DFT results

## Rb₃SbF₆ in #146, ε_biax = +1% in the (0001) plane
r²SCAN results
remark: doubtful
harmonic mean of the directional hole effective masses: 6.617 m₀

## ZrSi₅N₈ in #216
SevenNet-0+D3(BJ) (machine-learned potential) results
average volume per atom: 9.3 Å³/atom

## B₇N₄P₃ in #119
mBJ results
me*: 0.81 m₀

## Nb3Ta2Mo2 in R-3m, on the lattice of Nb3Ru2Mo2
PET-OMAD-S (machine-learned potential) results
Voigt–Reuss–Hill shear modulus: 63.84 GPa
isotropic Young's modulus in the Voigt–Reuss–Hill (VRH) scheme: 176.5 GPa
C11: 332.2 GPa
C12: 209.7 GPa
C13: 213.1 GPa
C33: 315.9 GPa